{"formula": "amorphous indium gallium oxide with an atomic In:Ga ratio of 3:1", "case": "In atom (neighbours O at 2.02, 2.28, 2.31, 2.35 and 2.55 Å; H at 1.72 Å; nearest metal In at 3.27 Å; 1.72 Å from the defect) at an O vacancy holding one H (charge -1; as H on metal; the missing O was bonded to 3 In and 1 Ga; nearest metals Ga at 1.7 Å, In at 1.9 Å, In at 2.4 Å, In at 2.5 Å and In at 3.6 Å)", "xc": "HSE06 on r2SCAN geometries", "remark": "such values missed their lab check, which had only other elements; a learned potential made the glass; it may ionize in a larger cell; metals trap two of the electrons, and in HSE06 such forms are almost never as stable as charge +1", "quadrupole coupling constant C_Q of ¹¹⁵In [MHz]": -627, "asymmetry parameter η of the electric field gradient tensor": 0.25}
{"formula": "amorphous multicomponent oxide with In, Ga and Zn cations in a mole ratio of 2:2:1", "case": "In atom (bonded to 6 O; 2.71 Å from the defect) at interstitial H (charge +1; as a hydroxyl; nearest metals In at 2.7 Å, Zn at 2.9 Å, In at 3.0 Å, Zn at 3.0 Å and In at 3.0 Å)", "xc": "LAK on r2SCAN geometries", "remark": "such values missed their lab check, which had only other elements; a learned potential made the glass; includes a lasting rearrangement of the glass", "quadrupole coupling constant C_Q of ¹¹⁵In [MHz]": -219}
{"formula": "amorphous indium zinc oxide with an atomic In:Zn ratio of 5:1", "case": "In atom (bonded to 5 O; 2.95 Å from the defect) at an O vacancy holding two H (charge 0; as two H on metals; the missing O was bonded to 2 In and 1 Zn; nearest metals Zn at 1.9 Å, In at 2.2 Å, In at 2.4 Å, Zn at 3.2 Å and In at 3.4 Å)", "xc": "LAK on r2SCAN geometries", "remark": "such values missed their lab check, which had only other elements; a learned potential made the glass; the structure isn't a minimum in HSE06", "quadrupole coupling constant C_Q of ¹¹⁵In [MHz]": -154}
{"formula": "amorphous multicomponent oxide with In, Ga and Zn cations in a mole ratio of 5:1:3", "case": "In atom (bonded to 6 O at 2.09 to 2.26 Å), pristine structure from quench run 5", "xc": "LAK on r2SCAN geometries", "remark": "such values missed their lab check, which had only other elements; a learned potential made the glass", "quadrupole coupling constant C_Q of ¹¹⁵In [MHz]": -135}